| crystal | space group | functional | remark | result |
|---|---|---|---|---|
| trigonal Co₇NiCu₄ | P3m1 | DFT (PBEsol) | - | c13 113.3 GPa; c33 375.5 GPa; c44 68.29 GPa; largest on-site spin moment 1.668 μB; Voigt-Reuss-Hill Poisson ratio ν_VRH 0.318 |
| tetragonal MnFeAl | P4/nmm | DFT (PBEsol) | - | c13 145.1 GPa; c33 253.4 GPa; c44 155.9 GPa; largest on-site spin moment 1.784 μB; Voigt-Reuss-Hill Poisson ratio ν_VRH 0.238; polycrystalline longitudinal sound velocity 6.929 km s⁻¹ |
| BaNiSn2 | R-3m | DFT (PBEsol) | - | c13 39.45 GPa; c33 72.13 GPa; c44 39.34 GPa; Voigt-Reuss-Hill Poisson ratio ν_VRH 0.270; polycrystalline longitudinal sound velocity 3.796 km s⁻¹; S-wave velocity of the polycrystalline material 2.130 km s⁻¹ |
| tetragonal MgPtIn | I4mm | DFT (PBEsol) | - | c13 84.66 GPa; c33 161.6 GPa; c44 67.93 GPa; Voigt-Reuss-Hill Poisson ratio ν_VRH 0.353 |
| tetragonal Y₂Co₂In | P4/mbm | r2SCAN meta-GGA | doubtful: it relaxed to a cell whose proportions differ from the given one's by over 8% | c13 62.44 GPa; c33 104.7 GPa; c44 56.10 GPa; largest on-site spin moment 1.552 μB; Voigt-Reuss-Hill Poisson ratio ν_VRH 0.282; polycrystalline longitudinal sound velocity 4.308 km s⁻¹ |
| tetragonal HfTiNbSn | P4mm | DFT (PBEsol) | - | c13 96.97 GPa; c33 190.3 GPa; c44 75.00 GPa; Voigt-Reuss-Hill Poisson ratio ν_VRH 0.317; polycrystalline longitudinal sound velocity 4.565 km s⁻¹; S-wave velocity of the polycrystalline material 2.364 km s⁻¹ |
| ScZrP2 | R-3m | DFT (PBEsol) | - | c13 90.30 GPa; c33 190.2 GPa; c44 104.0 GPa; Voigt-Reuss-Hill Poisson ratio ν_VRH 0.247; polycrystalline longitudinal sound velocity 7.015 km s⁻¹; S-wave velocity of the polycrystalline material 4.068 km s⁻¹ |
| tetragonal La₂AsTe | P4/mmm | DFT (PBEsol) | - | c13 16.03 GPa; c33 173.7 GPa; c44 19.87 GPa; Voigt-Reuss-Hill Poisson ratio ν_VRH 0.274; polycrystalline longitudinal sound velocity 4.214 km s⁻¹; S-wave velocity of the polycrystalline material 2.353 km s⁻¹ |
| tetragonal Ti₅Mn₄Fe | P4/mmm | DFT (PBEsol) | - | c13 90.32 GPa; c33 321.3 GPa; c44 51.20 GPa; largest on-site spin moment 0.283 μB; Voigt-Reuss-Hill Poisson ratio ν_VRH 0.312; polycrystalline longitudinal sound velocity 6.248 km s⁻¹ |
| Ga6AlN7 | I-4m2 | DFT (PBEsol) | - | c13 149.0 GPa; c33 270.8 GPa; c44 154.5 GPa; Voigt-Reuss-Hill Poisson ratio ν_VRH 0.263; hardness (Vickers, empirical estimate) 16.20 GPa |
| BaHfAs2O8 | P-3 | DFT (PBEsol) | - | c13 28.41 GPa; c33 72.85 GPa; c44 36.44 GPa; Voigt-Reuss-Hill Poisson ratio ν_VRH 0.169 |
| Ga7AlTe3Se5 | P3m1 | BEEF-vdW | - | c13 4.34 GPa; c33 17.57 GPa; c44 3.29 GPa; Voigt-Reuss-Hill Poisson ratio ν_VRH 0.255 |